Calculated properties

crystal, system, method, remark, result
"AlN(10-10), with one NH2 on each top Al and one H on each top N", "band of the wag of NH2 bonded to Al and Hf (mixed with the twist of NH2 bonded to Al and Hf; 2 modes per cell) at the reacting site after the step N-H* + Hf(NEtMe)4 → N-Hf(NEtMe)3* + HNEtMe, 0.9 nm² cell", PBEsol, "not checked against measurements; the product may have lower forms; rough, from few k-points", "infrared intensity per cell, sum of the two in-plane polarizations 520 km/mol"
the gas-phase reaction BBr3 + NH3 → BBr2(NH2) + HBr, -, transition-state theory on PBE0-D3(BJ), not checked against measurements; the barrier from the reactants' complex may be much higher, "lg(k′/s⁻¹) at 200 °C and 100 Pa coreactant partial pressure, pseudo-first-order 3.6; lg(k′/s⁻¹) at 300 °C and 100 Pa coreactant partial pressure, pseudo-first-order 3.4; lg(k′/s⁻¹) at 400 °C and 100 Pa coreactant partial pressure, pseudo-first-order 3.2"